Calculations on a pair made of substitutional S on the O site and a N interstitial (S_O–N_i) in m-HfO2 with r2SCAN (remark: S_O–N_i(+5) can rearrange into a lower defect; S_O–N_i(+5) may not be converged; S_O–N_i can rearrange into a lower defect; a level of S_O–N_i may be missing) yield a metastable transition level above valence band (+5/+4) of 0.31 eV.